Calculated properties

(101) surface of α-cristobalite SiO2 with a single-silanol density of 4.9 nm⁻², surface O atom (bonded to Si, and to Sb of the adsorbate; 0.4 Å below the adsorbate-free surface's top heavy atom) beside the adsorbed product of the step O-Sb(NMe2)2* + H → O-Sb(NMe2)(NMeCH2)* + H2 (earlier: Sb(NMe2)3 binds at O-H and loses NMe2 as HNMe2), adsorption density 0.61 nm⁻²; r2SCAN ΔSCF on r2SCAN+rVV10 geometries (remark: its lab check passed, but had no case like this; the product may have lower forms; less sure, as electrons probably drifted into a level that the hole pulls down); BE(O 1s) relative to E_vac of the surface prior to adsorption (single-line experimental calibration) 536.76 eV; ΔEB(O 1s) relative to the substrate line -1.21 eV; final-state term of ΔEB(O 1s) relative to the substrate peak -0.84 eV